Rh(Me-amd)(CO)2 adsorbed on Rh(111) precovered with 10.2 O per nm², 1.57 nm² cell, Me-amd: N,N'-dimethylacetamidinate by RPBE//rev-vdW-DF2 (remark: the same calculation in rev-vdW-DF2 missed its lab check on clean surfaces; a ligand is bound by another atom than usual) → adsorption energy difference from the bare surface (positive if weaker) 2.11 eV
SiHI2 adsorbed on Si-terminated MnP-type RhSi(011) (axes b < a < c) precovered with 8.8 Cl per nm², 1.58 nm² cell by RPBE//rev-vdW-DF2 (remark: the same calculation in rev-vdW-DF2 missed its lab check on clean surfaces; an adsorbed state may be short-lived) → adsorption energy difference from the bare surface (positive if weaker) 1.62 eV
atomic H on acac-precovered Ir(211) (2.2 acac/nm²), 1.82 nm² cell, acac: acetylacetonate by optB88-vdW//rev-vdW-DF2 (remark: the same calculation in rev-vdW-DF2 missed its lab check on clean surfaces; the clean surface's cell may differ in width) → adsorption energy difference from the bare surface (positive if weaker) 0.31 eV
Si2H6/TaSi2(10-12) (Si termination, CH3O precoverage 7.9 nm⁻²), 1.53 nm² surface supercell by optB88-vdW//rev-vdW-DF2 (remark: the same calculation in rev-vdW-DF2 missed its lab check on clean surfaces; the surface itself rearranges; the layer rearranges into a lower form than its reference; an adsorbed state may be short-lived; it may split as it lands; an adsorbate has partly split; the layer has a lower arrangement that the search missed; the search may have missed a lower arrangement of the layer; may include a further rebuilding of the surface; it binds differently on the clean surface) → adsorption energy difference from the bare surface (positive if weaker) 0.75 eV
HCOO on the (110) surface of molybdenum precovered with 1.7 C6H6 species per nm², 1.75 nm² surface supercell by rev-vdW-DF2 (remark: this method missed its lab check on clean surfaces; the clean surface's cell may differ in width) → adsorption energy difference from the bare surface (positive if weaker) -0.04 eV
CH2OH on ruthenium(0001) with a Me-amd precoverage of 3.1 per nm², 1.59 nm² cell, Me-amd: N,N'-dimethylacetamidinate by RPBE//rev-vdW-DF2 (remark: the same calculation in rev-vdW-DF2 missed its lab check on clean surfaces; the clean surface's cell may differ in width) → adsorption energy difference from the bare surface (positive if weaker) 1.01 eV
adsorbed H2 on IrAl(110) (mixed Al/Ir termination, CH3 precoverage 8.8 nm⁻²), 1.02 nm² surface supercell by r²SCAN+rVV10//rev-vdW-DF2 (remark: the same calculation in rev-vdW-DF2 missed its lab check on clean surfaces; it may split as it lands) → adsorption energy difference from the bare surface (positive if weaker) -0.01 eV
WCl6 adsorbed on Si-terminated tetragonal WSi2(112) precovered with 3.2 N(CH3)2 per nm², 1.24 nm² cell by rev-vdW-DF2 (remark: this method missed its lab check on clean surfaces; it may split as it lands; an adsorbed state may be short-lived) → adsorption energy difference from the bare surface (positive if weaker) 0.13 eV
MoF5 adsorbed on H-precovered (14.8 nm⁻²) Si-terminated Mo3Si(110), 1.35 nm² surface supercell by rev-vdW-DF2 (remark: this method missed its lab check on clean surfaces; the layer rearranges into a higher form than its reference, and a lower one may exist; it may split as it lands; an adsorbed state may be short-lived) → adsorption energy difference from the bare surface (positive if weaker) 0.25 eV
SiH2I2 adsorbed on Si-terminated CoSi2(111) precovered with 0.7 iPr-dad per nm², 1.49 nm² cell, iPr-dad: 1,4-diisopropyl-1,4-diazabutadiene by rev-vdW-DF2 (remark: this method missed its lab check on clean surfaces; the clean surface's cell may differ in width) → adsorption energy difference from the bare surface (positive if weaker) -0.13 eV
SiHCl2 adsorbed on Co/Si-terminated CoSi(100) precovered with 1.9 (Cp) per nm², 1.56 nm² cell by r²SCAN+rVV10//rev-vdW-DF2 (remark: the same calculation in rev-vdW-DF2 missed its lab check on clean surfaces; the slab's lower magnetic state isn't used; the clean surface's cell may differ in width) → adsorption energy difference from the bare surface (positive if weaker) -0.07 eV
SiH3N(CH3)2 adsorbed on Ni-terminated δ-Ni2Si(100) (axes b < a < c) precovered with 3.8 N(CH3)2 per nm², 1.05 nm² cell by r²SCAN+rVV10//rev-vdW-DF2 (remark: the same calculation in rev-vdW-DF2 missed its lab check on clean surfaces; the surface itself rearranges; the layer rearranges into a higher form than its reference, and a lower one may exist; an adsorbed state may be short-lived; it may split as it lands) → adsorption energy difference from the bare surface (positive if weaker) 0.79 eV